Calculated properties

Si2N2O (Cmc21), Cr on Si's site, charge 0, spin 1, about C1 symmetry, nucleus: Si with 1 O at 1.62 Å and 3 N at 1.71 to 1.73 Å, 3.0 Å from the atom with the most spin; PBEsol on HSE06 geometries (remark: the isotropic part lacks core polarization); ²⁹Si Fermi contact term: -12.3 MHz; anisotropic ²⁹Si hyperfine constant b (A∥ = a + 2b): -1.14 MHz
Si, substitutional S impurity complexed with a substitutional N impurity (S_{Si}–N_{Si}), charge 0, spin 1/2, about C3v symmetry, nucleus: Si with 1 N at 1.83 Å and 3 Si at 2.36 to 2.42 Å, 4.58 Å from the atom with the most spin, mean of 3 alike; r²SCAN on HSE06 geometries (remark: the cell is far too small for this state; sensitive to the k-mesh; rough, as it's sensitive to the k-mesh; the isotropic part lacks core polarization); ²⁹Si Fermi contact term: -7.12 MHz; anisotropic ²⁹Si hyperfine constant b (A∥ = a + 2b): -1.24 MHz
4H-SiC (P63mc), Mg on Si's site next to Si on C's site, 4H polytype, charge +3, spin 1/2, on the quasi-cubic site of C and the quasi-cubic site of Si, about Cs symmetry, nucleus: Si with 4 C at 1.82 to 1.97 Å, 1 Mg at 2.39 Å and 3 Si at 2.45 to 2.49 Å, part of the defect, 4.29 Å from the atom with the most spin; DD-PBE0 on HSE06 geometries (remark: the isotropic part lacks core polarization); ²⁹Si Fermi contact term: 3.09 MHz; anisotropic ²⁹Si hyperfine constant b (A∥ = a + 2b): 0.23 MHz
zircon (ZrSiO4), P-on-Si substitution complexed with a P-on-Si substitution (P_{Si}–P_{Si}), charge +1, spin 1/2, about Cs symmetry, nucleus: Si with 4 O at 1.61 to 1.63 Å, 3.65 Å from the atom with the most spin, mean of 2 alike; PBEsol on HSE06 geometries (remark: this charge is never the stable one; the isotropic part lacks core polarization); ²⁹Si Fermi contact term: -0.52 MHz; anisotropic ²⁹Si hyperfine constant b (A∥ = a + 2b): -0.58 MHz
β-Si3N4, Si-on-N antisite defect complexed with an O-on-N substitution (Si_{N}–O_{N}), charge -1, spin 1/2, on the N site with 3 Si at a mean 1.74 Å and the N site with 3 Si at a mean 1.74 Å, about C1 symmetry, nucleus: Si with 3 N at 1.75 to 1.78 Å, with the most spin; HSE06 (remark: the isotropic part lacks core polarization); ²⁹Si Fermi contact term: -1060 MHz; anisotropic ²⁹Si hyperfine constant b (A∥ = a + 2b): -48.4 MHz
quartz (SiO2) (P3221, No. 154), S-on-O substitution complexed with a C-on-Si substitution (S_{O}–C_{Si}), charge -1, spin 1/2, about C1 symmetry, nucleus: Si with 4 O at 1.61 to 1.63 Å, 2.62 Å from the atom with the most spin; r²SCAN on HSE06 geometries (remark: a lower, rearranged state exists; the isotropic part lacks core polarization); ²⁹Si Fermi contact term: -5.46 MHz; anisotropic ²⁹Si hyperfine constant b (A∥ = a + 2b): -1.65 MHz
zinc-blende SiGe (F-43m, No. 216), Au-on-Si substitution (Au_{Si}), an ordered alloy, charge +1, spin 1, about C1 symmetry, nucleus: Si with 4 Ge at 2.38 to 2.41 Å, 3.96 Å from the atom with the most spin, mean of 2 alike; HSE06 (remark: the ground state is unsure; the isotropic part lacks core polarization); ²⁹Si Fermi contact term: -4.82 MHz; anisotropic ²⁹Si hyperfine constant b (A∥ = a + 2b): -2.20 MHz